Simulation summary

According to r2SCAN+rVV10, an unsupported monoclinic θ-Al2O3(010) film (C2/m, 9 cation layers) (indices defined for lattice constants 11.8, 2.9, 5.6 Å, nothing adsorbed) (remark: not checked against measurements) has a surface stress along the 5.61 Å cell edge (tensile positive) of -0.40 N/m and an in-plane surface stress normal to the 5.61 Å lattice vector (positive = tensile) of 3.43 N/m.